DFT results

In2O3 with an amorphous structure, O atom (bonded to 4 In; 3.12 Å from the defect) at interstitial H (charge -1; as a hydroxyl; nearest metals In at 2.5 Å, In at 2.7 Å, In at 2.8 Å, In at 2.9 Å and In at 2.9 Å) / LAK on r2SCAN geometries (remark: such values missed their lab check; a learned potential made the glass; it may ionize in a larger cell; metals trap two of the electrons, and in HSE06 such forms are almost never as stable as charge +1; includes a lasting rearrangement of the glass; the sign means little, as η is near 1) / ¹⁷O NMR quadrupolar coupling parameter C_Q 1.55 MHz
H/Ge(100)-(2×1) at 1 ML coverage (one H on each dimerized Ge), band of the scissor of CH2 bonded to C and N (mixed with the antisymmetric deformation of CH3 bonded to C; 3 modes per cell) at the reacting site after the step Ge-H* + Hf(NEtMe)4 → Ge-Hf(NEtMe)3* + HNEtMe, in-plane cell area of 1.3 nm² / rev-vdW-DF2 (remark: not checked against measurements; the product may have lower forms) / out-of-plane IR intensity per cell 1.2 km/mol
rhombohedral LaAlO3 [R-3c], Hf on Al's site next to interstitial H, charge +1, C1 symmetry, local vibrational mode: the highest of 4, an asymmetric La-H-La stretch / r2SCAN meta-GGA (remark: may depend on the cell's size and k-points) / kinetic energy distribution (KED) fraction for the H atom in the defect 0.97 / angle of the mode eigenvector to the crystallographic c axis at the defect's hydrogen atom 72 deg
threefold-coordinated Si atom with one dangling bond and three Si neighbours, near the interface between HfO2 and Si(001), 0.7 Å into the Si from interface 2, the lower (001) face of Si against HfO2, total charge 0, reaction: Si-H + NH3 → Si-NH2 + H2 / r2SCAN meta-GGA (remark: one path at one site in one model; an end point may not be fully relaxed; the products have a lower arrangement; not checked against measurements) / reaction energy ΔEr (EFS − EIS) 0.01 eV
transition state for the gas-phase ligand-exchange reaction RuF5 + Al(C2H5)3 → Ru(C2H5)F4 + Al(C2H5)2F, quartet path / ωB97X-D3(BJ) (remark: spin-contaminated) / Ru-F distance (breaking bond) 2.18 Å / MBO of the breaking Ru–F bond 0.31 / Al-C distance (breaking bond) 2.40 Å / MBO of the breaking Al–C bond 0.44 / length of the forming Ru–C bond 4.41 Å / Mayer bond order of the developing ruthenium–carbon bond 0.00
single Mo adatom on Sn-substituted Al(111) (Sn in 1/4 of the top layer) / r2SCAN+rVV10 (remark: this method missed its lab check on metal adatoms; the added element's arrangement is assumed; one such structure, met by chance) / adsorption energy from the free atom, once it has entered or rearranged the surface -6.048 eV
W [Pm-3n], Sn solute / PBEsol on r2SCAN geometries (remark: the same calculation in r2SCAN missed its lab check on differences between solutes) / equilibrium vacancy-mechanism diffusion activation energy Q, measured from its lowest-energy site 6.18 eV
ZnInGaO4 (zinc indium gallium oxide) [R3m], Na(Ga) center, ordered model, q = -2, n_def = 1×10²⁰ cm⁻³, T = 300 K, BTE-RTA without phonon-carrier scattering / PBEsol (partly with r2SCAN force constants) + T-matrix and Boltzmann transport (remark: the same calculation in r2SCAN missed its lab check on dopants that give free carriers; the defect's scattering is probably a little low; the real, disordered material conducts heat much less well) / phonon mean free path at 50% cumulative thermal conductivity 190 nm
zinc-blende GaAs [F-43m], B on Ga's site next to Ga on As's site, charge +1, spin 1/2, about Cs symmetry, nucleus: Ga with 1 B at 2.09 Å and 2 Ga at 2.57 Å, part of the defect and with the most spin / PBEsol on HSE06 geometries (remark: probably depends on the cell's size) / Voronoi spin population of the atom 0.180 electrons
orthorhombic Sb2Se3, C(Se) center, Wyckoff position 4c, 3-fold coordinated by Sb, mean distance 2.87 Å, elemental reservoirs / rev-vdW-DF2 with HSE06 band edges (remark: not checked against measurements) / energy of defect formation with the Fermi level at the gap centre 4.12 eV / lowest-formation-energy charge state at midgap -2 e
reaction Rh(C2H4)2(Cp)* → Rh(cyclo[CCHCHCHCH])(C2H4)2* + H* on Rh(211) precovered with 1.7 (Cp) per nm², in-plane cell area 1.78 nm² / r2SCAN+rVV10//rev-vdW-DF2 (remark: the same calculation in rev-vdW-DF2 missed its lab check on clean surfaces' barriers; the layer rearranges into a higher form than its reference, and a lower one may exist; the search may have missed a lower arrangement of the layer; the clean surface was searched harder than the layer; the slab's lower magnetic state isn't used; the clean surface's value is doubtful) / change in transition-state energy from the clean surface, with both energies relative to the gas 0.53 eV
VSi2 (vanadium silicide) [P6222], N(i) center, at 1 bar N2, assuming no compound formation / r2SCAN meta-GGA (remark: not checked against measurements) / log10 of the equilibrium concentration of dissolved N in atoms per host atom at 100 °C -28.7 / log10 of the equilibrium concentration of dissolved N in atoms per host atom at 400 °C -18.0 / log10 of the equilibrium concentration of dissolved N in atoms per host atom at 800 °C -13.1
amorphous-phase MgAl2O4, one H2O molecule / rev-vdW-DF2 on r2SCAN+rVV10 geometries (remark: not checked against measurements; a learned potential made the glass; for the intact gas, which may also react with the glass; may be too low, as a cell with no path isn't counted; in some cells the gas reacts beyond the saddle) / overall permeation barrier along the optimal minimum-energy path (MEP) through the glass, referenced to the isolated gas species (2-cell median) 2.56 eV / activation energy for diffusion, from the most stable site to the top of the easiest path through the glass (median of 2 cells) 2.74 eV
non-crystalline In-Zn oxide of metal composition In:Zn = 5:1, O atom (bonded to 2 In and 2 Zn at 2.09 to 2.17 Å), defect-free, melt-quenched sample 3 / LAK on r2SCAN geometries (remark: such values missed their lab check; a learned potential made the glass) / ¹⁷O NMR quadrupolar coupling parameter C_Q 2.89 MHz
amorphous oxide with a metal composition of In:Ga:Zn = 3:2:1, O atom (neighbours Ga at 1.82 Å (which has 4 O), Zn at 1.95 Å (4 O), Ga at 1.98 Å (5 O)), defect-free, melt-quenched sample 6, broadened by 1 eV, energy scale aligned to the experimental peak of ZnO / r2SCAN with a full core hole (remark: not checked against measurements; a learned potential made the glass) / O K-edge XAS peak cross-section (1st of 3 peaks) 1.23 Mb / oxygen K-edge photoabsorption cross section at peak 2 of 3 0.70 Mb / O K-edge XANES peak cross-section (peak 3 of 3) 0.35 Mb
gaseous PtCl2(PMe3)⁻, doublet, anion of: dichloro(trimethylphosphine)platinum / ωB97X-D3(BJ) / max. Hirshfeld spin on any one Cl atom 0.18 / spin population on PMe₃ (Hirshfeld) 0.07
Ge4Se3S [P-1], Br on S's site, an ordered alloy / r2SCAN+rVV10 / shortest Br–Ge separation, defect charge +1 2.66 Å / Br displacement from the ideal lattice site, charge state +1 0.04 Å
amorphous oxide with a metal composition of In:Ga:Zn = 1:3:6, In atom (with a share of the trapped electrons; neighbours O at 2.13, 2.17, 2.27 and 2.36 Å; nearest metal Zn at 2.61 Å; 5.11 Å from the defect) at an O vacancy holding one H (charge -1; as H on metal; the missing O was bonded to 1 Ga and 2 Zn; nearest metals Ga at 1.8 Å, Zn at 1.9 Å, Zn at 2.5 Å, Ga at 2.9 Å and Zn at 3.4 Å) / r2SCAN meta-GGA (remark: a learned potential made the glass; it may ionize in a larger cell; metals trap two of the electrons, and in HSE06 such forms are almost never as stable as charge +1) / sphere-projected s population difference for the same atom (defective minus defect-free) 0.20
adsorbed SiH3SiH2 on Si-terminated CoSi2(111) carrying 9.0 pre-adsorbed Cl per nm², in-plane cell area 1.12 nm² / RPBE//rev-vdW-DF2 (remark: the same calculation in rev-vdW-DF2 missed its lab check on clean surfaces; the layer rearranges into a higher form than its reference, and a lower one may exist; an adsorbed state may be short-lived; may include a further rebuilding of the surface) / E_form using SiH4 gas and H2 gas as references 2.38 eV
the reaction H2O* → OH* + H* on Mo(110) precovered with 12.5 CO per nm², 1.12 nm² cell / rev-vdW-DF2 / O–H distance in the transition state, breaking bond 1.22 Å / imaginary frequency of the transition state (magnitude, rigid slab) 1224 cm⁻¹ / net charge on the adsorbate at the saddle point (Bader partitioning) -0.27 e / ZPVE correction to the forward barrier height -0.20 eV
Ti–N bond scission by HF(aq) in the Ti(OH)3-NHTi(OH)3 cluster model of an oxidized Ti nitride surface, 3 additional explicit water molecules, 1 M etchant, pathway in which the metal first binds the incoming group / ωB97M-V/C-PCM//B3LYP-D4 (remark: this method missed its lab check; the change with temperature is unreliable; rough, as its top isn't a saddle; the metal has fewer neighbors than in many solids, so may react far more easily than its film; the metal may hold too few waters; ωB97M-V's barriers on metals are below measured ones; forms with a further bridge, which can be much lower, were left out) / log10 of the reaction rate per bond in 1/s from the Eyring equation at 80 °C with 1 M etchant 9.5
(110) CaTiO3/CaZrO3 perovskite SL, 1:1 cation layers per repeat, no external stress / HSE06 on r2SCAN+rVV10 geometries (remark: not checked against measurements) / relative energy ΔE referenced to 0.5 perovskite CaTiO3 and 0.5 perovskite CaZrO3 77.0 meV per formula unit
sublimation 1/2 In2(mmp)2(Me)4(s) → InC7H17O2(g), molecular crystal in the P21/c structure, primitive cell of 2 formula units / rev-vdW-DF2 (remark: this method missed its lab check on differences between like compounds) / zero-point energy change on sublimation -3.9 kJ mol⁻¹
Ti-alloyed polar Pca2₁ HfO2 with Ti on 12.5% of cation sites, polar-phase (001) in-plane lattice, ε∥ = 0%, this phase in its lowest-energy epitaxial orientation, single quasirandom Hf28Ti4O64 supercell / r2SCAN meta-GGA (remark: not checked against measurements) / smallest pseudocubic lattice constant 4.990 Å / pseudocubic lattice parameter bpc, with apc ≤ bpc ≤ cpc 5.035 Å / longest pseudocubic axis 5.239 Å